Computed values

[r²SCAN] non-crystalline SiO2–MgO (80 mol% SiO2, 20 mol% MgO) (remark: a learned potential made the glass): low-frequency dielectric constant = 4.91
[r²SCAN] non-crystalline ZnO–Ga2O3–SnO2 (63.2 mol% ZnO, 14.9 mol% Ga2O3, 21.8 mol% SnO2) (remark: a learned potential made the glass): low-frequency dielectric constant = 13.2
[r²SCAN] non-crystalline La2O3–PbO–TeO2 (17 mol% La2O3, 16.4 mol% PbO, 66.7 mol% TeO2) (remark: a learned potential made the glass): low-frequency dielectric constant = 17.4
[r²SCAN] amorphous Si62Zr22Ca16 oxide (remark: a learned potential made the glass): low-frequency dielectric constant = 7.24
[r²SCAN] non-crystalline ZnO-Ga2O3-In2O3 (molar ratio 58.2:22.7:19.1) (remark: a learned potential made the glass): low-frequency dielectric constant = 12.9
[r²SCAN] non-crystalline Ta2O5–TiO2–GeO2–Nb2O5 (35.2 mol% Ta2O5, 31 mol% TiO2, 28.2 mol% GeO2, 5.6 mol% Nb2O5) (remark: a learned potential made the glass): low-frequency dielectric constant = 16.1
[r²SCAN] non-crystalline Al2O3–HfO2–Sc2O3–SiO2 (39.4 mol% Al2O3, 40.9 mol% HfO2, 12.1 mol% Sc2O3, 7.6 mol% SiO2) (remark: a learned potential made the glass): low-frequency dielectric constant = 13.0
[r²SCAN] non-crystalline SiO2–Al2O3 (81 mol% SiO2, 19 mol% Al2O3) (remark: a learned potential made the glass): low-frequency dielectric constant = 4.53
[r²SCAN] non-crystalline HfO2–Y2O3–Al2O3 (83 mol% HfO2, 12.9 mol% Y2O3, 4.1 mol% Al2O3) (remark: a learned potential made the glass): low-frequency dielectric constant = 18.1
[r²SCAN] non-crystalline SnO2-In2O3-Ga2O3 (molar ratio 88.9:8.3:2.8) (remark: a learned potential made the glass): low-frequency dielectric constant = 15.4
[r²SCAN] non-crystalline ZrO2–SiO2 (93 mol% ZrO2, 7 mol% SiO2) (remark: a learned potential made the glass): low-frequency dielectric constant = 23.0
[r²SCAN] amorphous Hf57La43 oxynitride with 39% N (remark: a learned potential made the glass): low-frequency dielectric constant = 23.9
[r²SCAN] non-crystalline H42Si58 (1.881 g/cm3) (remark: a learned potential made the glass): low-frequency dielectric constant = 9.69
[r²SCAN] non-crystalline Ge8Sb35Se57 (at.%) (remark: a learned potential made the glass): low-frequency dielectric constant = 21.1
[r²SCAN] amorphous Hf71Ti14Al9Zr6 oxide (remark: a learned potential made the glass): low-frequency dielectric constant = 19.3
[r²SCAN] amorphous Sn77Al23 oxide (remark: a learned potential made the glass): low-frequency dielectric constant = 14.1
[r²SCAN] non-crystalline SiO2–B2O3–P2O5–BaO (54.2 mol% SiO2, 19.4 mol% B2O3, 19.4 mol% P2O5, 6.9 mol% BaO) (remark: a learned potential made the glass): low-frequency dielectric constant = 4.50
[r²SCAN] non-crystalline Ge42Te28S30 (at.%) (remark: a learned potential made the glass): low-frequency dielectric constant = 17.5
[r²SCAN] non-crystalline Ge31Si9Te43S17 (at.%) (remark: a learned potential made the glass): low-frequency dielectric constant = 16.9
[r²SCAN] non-crystalline Al2O3–ZrO2–HfO2–SiO2 (30.7 mol% Al2O3, 39.2 mol% ZrO2, 19.6 mol% HfO2, 10.5 mol% SiO2) (remark: a learned potential made the glass): low-frequency dielectric constant = 14.1
[r²SCAN] amorphous Si66Al22Ca12 oxide (remark: a learned potential made the glass): low-frequency dielectric constant = 5.41
[r²SCAN] non-crystalline In2O3-Ga2O3-ZnO (molar ratio 29.5:25.6:45) (remark: a learned potential made the glass): low-frequency dielectric constant = 14.9
[r²SCAN] non-crystalline SiO2–B2O3–GeO2 (86.5 mol% SiO2, 8.1 mol% B2O3, 5.4 mol% GeO2) (remark: a learned potential made the glass): low-frequency dielectric constant = 3.80
[r²SCAN] non-crystalline TiO2–TeO2 (22 mol% TiO2, 78 mol% TeO2) (remark: a learned potential made the glass): low-frequency dielectric constant = 26.0
[r²SCAN] non-crystalline Al2O3–SiO2–HfO2 (24.2 mol% Al2O3, 41 mol% SiO2, 34.8 mol% HfO2) (remark: a learned potential made the glass): low-frequency dielectric constant = 8.20
[r²SCAN] non-crystalline ZnO-Ga2O3-In2O3 (molar ratio 69.3:26.1:4.6) (remark: a learned potential made the glass): low-frequency dielectric constant = 13.5
[r²SCAN] non-crystalline Ge16As9P7Se68 (at.%) (remark: a learned potential made the glass): low-frequency dielectric constant = 9.24
[r²SCAN] non-crystalline Ta2O5–HfO2–Nb2O5 (55.5 mol% Ta2O5, 31.9 mol% HfO2, 12.6 mol% Nb2O5) (remark: a learned potential made the glass): low-frequency dielectric constant = 17.7
[r²SCAN] non-crystalline Si42N31C27 (2.677 g/cm3) (remark: a learned potential made the glass): low-frequency dielectric constant = 10.4
[r²SCAN] amorphous As12Se88 (remark: a learned potential made the glass): low-frequency dielectric constant = 8.50
[r²SCAN] non-crystalline Ge7Se43S50 (at.%) (remark: a learned potential made the glass): low-frequency dielectric constant = 5.78
[r²SCAN] amorphous In79Hf15Sn6 oxide (remark: a learned potential made the glass): low-frequency dielectric constant = 16.8